DFT results

According to transition-state theory on r2SCAN+rVV10 (no better than guessing on published processes), the initial uptake of MoCl5 after the inhibitor benzaldehyde (100 Pa; a full layer wherever it stays) on bare W(110) versus amorphous Si3N4 with 4.3 NH2 and 4.3 NH per nm² (precursor at 10 Pa) (remark: this method missed its lab check on sticking probabilities; first steps on ideal surfaces, not a film's selectivity; one patch of a glass that a learned potential made; the slab has a lower form; this approach missed its lab check on selectivity; uptake on Si3N4 may be too high; uptake on W(110) may be too high) has a lg of the substrate-to-substrate uptake rate ratio, W(110) divided by Si3N4, T = 250 °C of 0.0 and a lg of the substrate-to-substrate uptake rate ratio, W(110) divided by Si3N4, T = 400 °C of -0.5.